Calculated properties

PBEsol predicts that RuReNb2 (Fm-3m) has a logarithmic mean energy of the phonons that couple of 15.1 meV, a London penetration depth without defects of 52 nm, a coherence length without defects of 26 nm, a spread of the superconducting gap over the Fermi surface of 44 % and a product of λ and the phonons' mean square energy of 299 meV². PBEsol predicts that NbO (Pm-3m) has a logarithmic mean energy of the phonons that couple of 26.7 meV, a London penetration depth without defects of 43 nm, a coherence length without defects of 401 nm, a spread of the superconducting gap over the Fermi surface of 96 % and a product of λ and the phonons' mean square energy of 500 meV². PBEsol gives LiZr3P4 (I4/mmm) a logarithmic mean energy of the phonons that couple of 22.5 meV, a London penetration depth without defects of 56 nm, a coherence length without defects of 5190 nm and a product of λ and the phonons' mean square energy of 266 meV². PBEsol gives NiAs-type TiSb (P63/mmc) a logarithmic mean energy of the phonons that couple of 13.6 meV and a product of λ and the phonons' mean square energy of 123 meV². PBEsol predicts that MgSr2 (I4/mmm) has a logarithmic mean energy of the phonons that couple of 11.1 meV and a product of λ and the phonons' mean square energy of 37 meV². PBEsol gives Ta4SiP (P4/mcc) a logarithmic mean energy of the phonons that couple of 15.3 meV, a London penetration depth without defects of 63 nm, a coherence length without defects of 91 nm, a spread of the superconducting gap over the Fermi surface of 58 % and a product of λ and the phonons' mean square energy of 257 meV². PBEsol predicts that CsCl-type RhY has a logarithmic mean energy of the phonons that couple of 11.2 meV and a product of λ and the phonons' mean square energy of 26 meV². PBEsol gives TlRh2Mg (Fm-3m) a logarithmic mean energy of the phonons that couple of 13.1 meV and a product of λ and the phonons' mean square energy of 28 meV². PBEsol gives BiInMgH (P4/nmm) a logarithmic mean energy of the phonons that couple of 6.3 meV, a London penetration depth without defects of 45 nm, a coherence length without defects of 174 nm, a spread of the superconducting gap over the Fermi surface of 37 % and a product of λ and the phonons' mean square energy of 314 meV². PBEsol gives Hg3Mg (Pm-3m) a logarithmic mean energy of the phonons that couple of 4.4 meV, a London penetration depth without defects of 33 nm, a coherence length without defects of 393 nm, a spread of the superconducting gap over the Fermi surface of 26 % and a product of λ and the phonons' mean square energy of 48 meV². PBEsol gives ZrBH (R-3m) a logarithmic mean energy of the phonons that couple of 43.1 meV and a product of λ and the phonons' mean square energy of 723 meV². PBEsol gives BaPdIn (P213) a logarithmic mean energy of the phonons that couple of 5.5 meV, a London penetration depth without defects of 84 nm, a coherence length without defects of 1063 nm and a product of λ and the phonons' mean square energy of 31 meV². PBEsol predicts that RhMg2H6 (Fm-3m) has a logarithmic mean energy of the phonons that couple of 66.8 meV, a London penetration depth without defects of 67 nm, a coherence length without defects of 4 nm, a spread of the superconducting gap over the Fermi surface of 11 % and a product of λ and the phonons' mean square energy of 12452 meV². PBEsol gives KGa2 (Imma) a logarithmic mean energy of the phonons that couple of 9.9 meV, a London penetration depth without defects of 75 nm, a coherence length without defects of 39 nm, a spread of the superconducting gap over the Fermi surface of 18 % and a product of λ and the phonons' mean square energy of 150 meV². PBEsol predicts that Nb2CP (P63/mmc) has a logarithmic mean energy of the phonons that couple of 30.8 meV, a London penetration depth without defects of 45 nm, a coherence length without defects of 1260 nm and a product of λ and the phonons' mean square energy of 626 meV². PBEsol gives calcium-intercalated graphite (CaC6) a logarithmic mean energy of the phonons that couple of 29.4 meV, a London penetration depth without defects of 44 nm, a coherence length without defects of 59 nm, a spread of the superconducting gap over the Fermi surface of 64 %, a product of λ and the phonons' mean square energy of 4109 meV² and a depairing current density without defects of 87 MA/cm². PBEsol predicts that Os2TiAl (Fm-3m) has a logarithmic mean energy of the phonons that couple of 18.1 meV and a product of λ and the phonons' mean square energy of 170 meV². PBEsol predicts that ZrRuSb (F-43m) has a logarithmic mean energy of the phonons that couple of 15.4 meV, a London penetration depth without defects of 64 nm, a coherence length without defects of 40 nm, a spread of the superconducting gap over the Fermi surface of 29 % and a product of λ and the phonons' mean square energy of 232 meV². PBEsol gives In2ThLa5 (P4/mmm) a logarithmic mean energy of the phonons that couple of 7.5 meV, a London penetration depth without defects of 85 nm, a coherence length without defects of 18 nm, a spread of the superconducting gap over the Fermi surface of 22 %, a product of λ and the phonons' mean square energy of 93 meV² and a depairing current density without defects of 78 MA/cm². PBEsol predicts that MoTi3C4 (Pm-3m) has a logarithmic mean energy of the phonons that couple of 25.7 meV, a London penetration depth without defects of 48 nm, a coherence length without defects of 55 nm, a spread of the superconducting gap over the Fermi surface of 74 % and a product of λ and the phonons' mean square energy of 1278 meV². PBEsol predicts that AcTh2 (I4/mmm) has a logarithmic mean energy of the phonons that couple of 7.4 meV, a London penetration depth without defects of 48 nm, a coherence length without defects of 52 nm, a spread of the superconducting gap over the Fermi surface of 24 % and a product of λ and the phonons' mean square energy of 69 meV². PBEsol predicts that Y2AsTe3 (P-4m2) has a logarithmic mean energy of the phonons that couple of 13.1 meV and a product of λ and the phonons' mean square energy of 68 meV². PBEsol predicts that In2Mg (I4/mmm) has a logarithmic mean energy of the phonons that couple of 7.6 meV, a London penetration depth without defects of 28 nm, a coherence length without defects of 540 nm, a spread of the superconducting gap over the Fermi surface of 29 % and a product of λ and the phonons' mean square energy of 81 meV². PBEsol gives Ho2CBi (P63/mmc) a logarithmic mean energy of the phonons that couple of 5.5 meV, a London penetration depth without defects of 59 nm, a coherence length without defects of 1184 nm, a spread of the superconducting gap over the Fermi surface of 206 % and a product of λ and the phonons' mean square energy of 89 meV². r2SCAN gives Ti5Ge3 (P63/mcm) a logarithmic mean energy of the phonons that couple of 21.6 meV and a product of λ and the phonons' mean square energy in r2SCAN of 163 meV². PBEsol predicts that AlZnSc (Imma) has a logarithmic mean energy of the phonons that couple of 20.6 meV, a London penetration depth without defects of 48 nm, a coherence length without defects of 2631 nm and a product of λ and the phonons' mean square energy of 194 meV². PBEsol predicts that HgCu2Zr (Fm-3m) has a logarithmic mean energy of the phonons that couple of 10.0 meV and a product of λ and the phonons' mean square energy of 58 meV². PBEsol gives Nb2B (Cmcm) a logarithmic mean energy of the phonons that couple of 23.5 meV, a London penetration depth without defects of 42 nm, a coherence length without defects of 799 nm and a product of λ and the phonons' mean square energy of 372 meV². PBEsol predicts that PbSc2C MAX phase has a logarithmic mean energy of the phonons that couple of 18.0 meV and a product of λ and the phonons' mean square energy of 313 meV². PBEsol predicts that BiTlPdBa (Cmcm) has a logarithmic mean energy of the phonons that couple of 3.9 meV, a London penetration depth without defects of 81 nm, a coherence length without defects of 238 nm, a spread of the superconducting gap over the Fermi surface of 37 % and a product of λ and the phonons' mean square energy of 34 meV².